First-principles data

the reaction Ir(CH2CHCH2)(CO)3* → Ir(CH2CHCH)(CO)3* + H* on Ir(111) precovered with 3.1 CH2CHCH2 per nm², 1.61 nm² cell; rev-vdW-DF2 (remark: this method missed its lab check on clean surfaces' barriers; a bond is so stretched that an adsorbate may be little more than its pieces; a ligand is bound by another atom than usual; the barrier may be far too high, as the path may not begin at the reactant's lowest pose); activation energy from the adsorbed reactant: 0.80 eV
the reaction RhH(PF3)4* → Rh(PF3)4* + H* on Rh(111) precovered with 5.7 CO per nm², 1.57 nm² cell; optB88-vdW//rev-vdW-DF2 (remark: the same calculation in rev-vdW-DF2 missed its lab check on clean surfaces' barriers); activation energy from the adsorbed reactant: 0.20 eV
reaction RuF* → Ru* + F* on Ru/Si-terminated CsCl-type RuSi(110) precovered with 14.4 Ru per nm², 0.97 nm² surface supercell; r2SCAN+rVV10//rev-vdW-DF2 (remark: the same calculation in rev-vdW-DF2 missed its lab check on clean surfaces' barriers; the surface itself rearranges; the program warned about an electronic state); activation energy from the adsorbed reactant: 0.74 eV; Ea,rev (from separately adsorbed products): 0.97 eV; ΔETS relative to the clean surface (gas-phase reference for both): -2.10 eV
cleavage of SiCl4* into SiCl3* and Cl* on the (100) face of Co/Si-terminated CoSi predosed with 3.2 Me-amd per square nanometre, 1.56 nm² cell, Me-amd: N,N'-dimethylacetamidinate; rev-vdW-DF2 (remark: this method missed its lab check on clean surfaces' barriers; the layer has a lower arrangement that the search missed; the barrier may be too low, as DFT didn't follow the whole path; a lower path may have been missed); activation energy from the adsorbed reactant: 0.40 eV
the reaction Ru(tmm)(CO)3* → Ru(CH2C(CH)CH2)(CO)3* + H* on Ru(0001) precovered with 7.5 CO per nm², 1.59 nm² cell, tmm: trimethylenemethane; RPBE//rev-vdW-DF2 (remark: the reactant is unbound in this method, so this means little); activation energy from the adsorbed reactant: 0.50 eV
reaction cyclo[CH2CH2CH2CHCH2CH2CHCH]* → cod* + H* on Al/Cu-terminated θ-CuAl2(101), cod: 1,5-cyclooctadiene; r2SCAN+rVV10//rev-vdW-DF2 (remark: the same calculation in rev-vdW-DF2 missed its lab check; the barrier may be too low, as DFT didn't follow the whole path); activation energy from the adsorbed reactant: 1.41 eV
HfI* -> Hf* + I* on Hf/N-terminated HfN (100); RPBE//rev-vdW-DF2; activation energy from the adsorbed reactant: 0.48 eV
RuF5* dissociation into RuF4* and F* on Al-terminated RuAl(100) with 14.9 preadsorbed H atoms per nm², 1.07 nm² surface supercell; optB88-vdW//rev-vdW-DF2 (remark: the same calculation in rev-vdW-DF2 missed its lab check on clean surfaces' barriers; the layer rearranges into a higher form than its reference, and a lower one may exist); activation energy from the adsorbed reactant: 0.66 eV
SiCl4* scission to SiCl3* + Cl* on Si-terminated CoSi2 (111) precovered by 3.4 C5H4Et (EtCp) nm⁻², 1.49 nm² surface supercell; RPBE//rev-vdW-DF2 (remark: the layer has a lower arrangement that the search missed; the barrier may be too low, as DFT didn't follow the whole path; the reactant is unbound in this method, so this means little); activation energy from the adsorbed reactant: 2.52 eV
CH3CH2OH* → CH3CHOH* + H* on Mo(110) precovered with 10.7 CO/nm², 1.12 nm² surface supercell; RPBE//rev-vdW-DF2 (remark: the reactant is unbound in this method, so this means little); activation energy from the adsorbed reactant: 1.74 eV
reaction AlH2(EtCp)* → AlH(EtCp)* + H* on Al-terminated Ni2Al3(10-11); rev-vdW-DF2 (remark: this method missed its lab check; an adsorbate's ring lies on the surface, and has nearly left its metal); activation energy from the adsorbed reactant: 0.38 eV
decomposition of chemisorbed or physisorbed NH3 to surface-bound NH2 and H on Si/Ti-terminated Ti5Si3(0001); optB88-vdW//rev-vdW-DF2 (remark: the same calculation in rev-vdW-DF2 missed its lab check; the program warned about an electronic state); activation energy from the adsorbed reactant: 0.73 eV; TS energy vs. gas-phase reactant: -0.53 eV